Crystal; Space group; System; Method; Remark; Result
SrLaCdIn; F-43m; -; r2SCAN meta-GGA; -; formation energy -0.50 eV per atom
Zr4AlB7; P-6m2; -; r2SCAN meta-GGA; -; V/N 11.2 Å3/atom
Ti6IrBi; Pm-3; ε_biax = +1.5% in the (001) plane, all other strains zero; PET-OMat-S (machine-learned potential); -; "strain-induced change in total energy 7.231 meV atom⁻¹; average in-plane stress (tensile positive) 4.330 GPa"
vanadium digermanide; P6222; in the TiGe2 lattice; PBEsol+SOC; -; "near-Fermi-level density of states (DOS, window half-width ≈ 0.2 eV) 0.679 states/eV per atom; magnitude of the largest atomic orbital magnetic moment 0.000 Bohr magnetons"
O1-nickel(IV) oxide; -; +1.5% shear deformation between [11-20] and [0001]; r2SCAN+D3(BJ); without LO-TO splitting; maximum zone-center phonon frequency (no LO-TO splitting) 682 cm⁻¹
Na2HOBr; P21/m; -; OFR2; -; V/N 16.0 Å3/atom
MgHg3TeSe3; Cm; -; DFT (PBEsol); -; V/N 29.5 Å3/atom
LiSc2TaO6; R3; +1.5% (0001) biaxial strain; r2SCAN meta-GGA; without LO-TO splitting; maximum zone-center phonon frequency (no LO-TO splitting) 736 cm⁻¹
BaSrAl4O8; P1; -; HSE06 hybrid DFT; -; V/N 14.4 Å3/atom
GeSi3; P3m1; ε_biax = +2.4% in the (0001) plane, all other strains zero; r2SCAN meta-GGA; -; calculated direct band gap 0.647 eV
Pb2ZnSn2S5; R-3m; -; PET-OMat-S (machine-learned potential); -; "C11 14.09 GPa; C12 102.4 GPa; C13 45.03 GPa; C33 88.14 GPa; C44 -5.38 GPa"
Ti2HfN3; Immm; on the lattice of Ti2NbN3; r2SCAN meta-GGA; -; "near-Fermi-level density of states (DOS, window half-width ≈ 0.2 eV) 0.387 states/eV per atom; ħω_p (directional average) 7.250 eV; product of resistivity and electron mean free path, averaged over directions 7.102 10⁻¹⁶ Ω m²"
ZrAuHg4; P6/mmm; -; HSE06 hybrid DFT; -; near-Fermi-level density of states (DOS, window half-width ≈ 0.2 eV) 0.406 states/eV per atom
La2SbAs; R-3m; -; PET-OMAD-S (machine-learned potential); -; V/N 31.4 Å3/atom
ReFeB2; Amm2; in the MnFeB2 lattice; DFT (PBEsol); -; calculated electronic band gap 0.00 eV
Al4Te2SeS; R3m; -; HSE06+D3; -; lowest optical phonon frequency at Γ (imaginary shown as negative) 15.23 cm⁻¹